Simulation summary

Formula	Case	Method	Remark	Result
gas-phase reaction between CrO2Cl2 and H2 yielding the addition product Cr(OH)2Cl2	-	CCSD(T)//ωB97X-D3(BJ)	not checked against measurements	enthalpy change from reactants to products at 298 K -180.8 kJ/mol
a-SiO2 with a surface OH coverage of 4.1 per nm²	reaction O-H* + Ru(tmm)(CO)3 → O-Ru(CO)3(tmm·H)* (Ru(tmm)(CO)3 = tricarbonyl(trimethylenemethane)ruthenium) at a full inhibitor layer of 1,2,4-triazole (bound by triazole + OH* → C2H2N3* + H2O; 3.4 per nm²), less one molecule per cell,, lateral cell area: 1.45 nm²	optB88-vdW//r2SCAN+rVV10	not checked against measurements; one patch of a glass that a learned potential made; the slab has a lower form	saddle-point energy relative to the isolated reactants 0.58 eV; activation energy Ea referenced to the adsorbed state 1.43 eV; transition-state destabilization by the inhibitor (positive if raised), inhibited minus uninhibited surface at their respective best sites 0.68 eV; E(adsorbed products) − E(separated reactants) -0.68 eV